Computed values

Compound & Symmetry & System & Functional & Remark & Result \\
\hline
reaction Al(CH2CHCH2)(N(CH3)2)* → Al(N(CH3)2)* + CH2CHCH2* on Al-terminated Ni2Al3(10-11) & - & - & harmonic transition-state theory on r²SCAN+rVV10//rev-vdW-DF2 & the same calculation in rev-vdW-DF2 missed its lab check on barriers; the barrier may be too low, as DFT didn't follow the whole path & log10 k_fwd (s⁻¹) at 200 °C 0.9; log10 k_fwd (s⁻¹) at 300 °C 3.1; log10 k_fwd (s⁻¹) at 400 °C 4.7; log10 of the site-normalized backward rate constant in s⁻¹ at unit coverages, 300 °C 4.4 \\
a Si vacancy near the interface of Si4O5N2 on Si(001) & - & 1.0 Å into the Si from interface 1, at a site bonded to 1 O + 3 Si & TASK & one site in one model; the same calculation in HSE06 missed its lab check & (+1/0) charge transition level above the Si VBM 0.18 eV \\
amorphous In-Ga-Zn oxide (In:Ga:Zn = 2:3:1) & - & In atom (bonded to 5 O; 3.00 Å from the defect) at an O vacancy (charge +2; the missing O was bonded to 1 In, 1 Ga and 1 Zn; nearest metals Zn at 2.3 Å, In at 2.4 Å, Ga at 2.6 Å, In at 3.0 Å and In at 3.2 Å) & r2SCAN & not checked against measurements; a learned potential made the glass; includes a lasting rearrangement of the glass; without the cell's charged background, about 0.2 eV higher per unit of positive charge; with the core hole its sign may differ & In 1s BE shift (initial state only) vs. mean In BE of the defect-free film 0.16 eV; change in the atom's initial-state In 1s binding energy on introducing the defect 0.01 eV \\
amorphous In-Zn oxide (In:Zn = 1:2) & - & hydroxyl's O at interstitial H (charge +1) & HSE06 ΔSCF on r²SCAN geometries & a learned potential made the glass; without the cell's charged background, about 0.2 eV higher per unit of positive charge; some sites aren't minima in HSE06; some sites include a lasting rearrangement of the glass & site-averaged O 1s CLS in 3-fold zinc coordination (6 sites, site BE minus mean O BE in the defect-free film) 1.56 eV \\
reaction C2H6* → 2 CH3* on Al-terminated D023-ZrAl3(110) & - & - & RPBE//rev-vdW-DF2 & - & forward barrier E_a,fwd, referenced to the adsorbed reactant 2.79 eV; apparent activation energy relative to the gas-phase reactant 2.87 eV \\
α-cristobalite SiO2(101) with 4.9 single silanols per nm² & - & band of the O-H stretch of OH bonded to Hf (the 3rd highest in wavenumber of 3 such; one mode per cell) at the reacting site before the step Hf-O-H* + GaMe3 → Hf-O-GaMe2* + CH4 (earlier: HfCl4 binds at O-H and loses Cl as HCl, then H2O replaces the grafted group's Cl with OH, releasing HCl (three times)), 1.6 nm² cell & rev-vdW-DF2 & such values missed their lab check in r2SCAN+rVV10 & harmonic frequency 3683 cm-1 \\
Mo & Im3̄m & I bound to a monovacancy, I neighboring 14 Mo, incl. vacancy formation, μ_I from I2(g) & r²SCAN+rVV10 on rescaled r²SCAN geometries & not checked against measurements & solution energy without ZPE correction 3.30 eV; ZPE-corrected solution energy (ZPE from r2SCAN) 3.32 eV \\
alpha-Ge & - & substitutional sulfur complexed with substitutional indium, at the measured lattice, charge 0, spin 1/2, about C3v symmetry, nucleus: Ge with 4 Ge at 2.45 Å, 6.1 Å from the atom with the most spin, mean of 6 alike & PBEsol on HSE06 geometries & the cell is far too small for this state; sensitive to the k-mesh & atomic spin population (Voronoi partitioning) 0.012 electrons \\
reaction Co(acac)2* → Co(acac)* + acac* on Si-terminated CoSi2(111) precovered with 2.7 acac per nm² & - & 1.49 nm² cell, acac: acetylacetonate & harmonic transition-state theory on RPBE//rev-vdW-DF2 & the barrier may be far too high, as the path may not begin at the reactant's lowest pose; the layer rearranges into a higher form than its reference, and a lower one may exist; the search may have missed a lower arrangement of the layer; may be too fast, as any rise to the separated fragments isn't counted & decadic logarithm of the reactive sticking coefficient at 300 °C in the absence of blocking by the layer -45.8 \\
Si3H8 adsorbed on Si-terminated C54-TiSi2(111) precovered with 3.9 (Cp) per nm² & - & 1.82 nm² cell & r²SCAN+rVV10//rev-vdW-DF2 & the same calculation in rev-vdW-DF2 missed its lab check on clean surfaces; it may split as it lands; the layer has a lower arrangement that the search missed & adsorption energy E_ads (negative = bound) -0.46 eV \\
HfZrO₄ & Pc & hydrogen in an interstitial position complexed with yttrium substituting for hafnium, atomically ordered alloy, global-minimum geometry for each charge state q & DD-r²SCAN & not checked against measurements & lowest diagonal component of the elastic dipole tensor in its principal axes, for charge state -2 and a Fermi level at the valence band edge (positive if it swells the crystal) 5.5 eV; intermediate principal value of the elastic dipole tensor (positive = expansive) for charge state -2, Fermi level at the VBM 12.3 eV; highest principal component of the elastic dipole tensor, P_max (charge state -2, Fermi level at the valence band maximum, positive for expansion of the host) 24.3 eV \\
S substituted for the threefold-coordinated N of a dangling bond backed by three Ga, near the interface of SiO₂ with the polar faces of Al₀.₂₅Ga₀.₇₅N & - & N-face Al₀.₂₅Ga₀.₇₅N(0001̄)/SiO₂, interface no. 2, 1.1 Å on the Al₀.₂₅Ga₀.₇₅N side & HSE06 & one site in one model & net spin polarization N↑ − N↓ in charge state +2 0.00 Bohr magnetons; nearest-neighbor distance of the S atom, to Ga, charge state +2 2.218 Å; intrinsic atomic orbital (IAO) partial charge of S in charge state +2 -0.15 e \\
Si(110), with one F on each top Si atom & - & etch step F2(g) → F (on the site's neighbour Si) + F (on the site's own Si), with the surface's Si-Si parted (the first reaction of F2 near the Si-Si back bond of (*Si)(*SiF)2SiF), 1.25 nm² cell & r²SCAN+rVV10 & not checked against measurements & reactant adsorption energy (negative if bound) -0.16 eV; product energy relative to the separated reactants -7.06 eV \\
monoclinic HfO₂ & - & tin substituting for hafnium complexed with nitrogen substituting for oxygen, charge +2, spin 1/2, on the O site with 3 Hf at a mean 2.08 Å, about C1 symmetry, nucleus: Hf with 6 O at 2.05 to 2.23 Å and 1 N at 2.24 Å, 2.24 Å from the atom with the most spin & HSE06 & - & atomic spin population (Voronoi partitioning) -0.005 electrons; local p-channel spin population (PAW-sphere projection) -0.001 electrons; N_d↑ − N_d↓ in the atom's PAW sphere -0.006 electrons \\
(N₂)_i in amorphous In–Ga–Zn–O (In:Ga:Zn = 5:1:6) & - & at the edge of a void, where it stays intact as N₂ at net charge 0, neither N attached to a metal, electron chemical potential at the CBM, N₂ gas reservoir & r2SCAN & a learned potential made the glass; not checked against measurements; without dispersion; one site in one model; includes a lasting rearrangement of the glass & formation energy in charge state 0 0.92 eV \\
oxygen vacancy with an added chlorine atom near the interface of amorphous Al₂O₃ deposited on monolayer MoS₂ & - & distance from interface 1 into the amorphous Al₂O₃: 1.5 Å & HSE06+D3(BJ) & one site in one model & net spin polarization N↑ − N↓ in charge state +1 0.00 Bohr magnetons; nearest-neighbor distance of the Cl atom, to Al, charge state +1 2.241 Å; intrinsic atomic orbital (IAO) partial charge of Cl in charge state +1 -0.20 e \\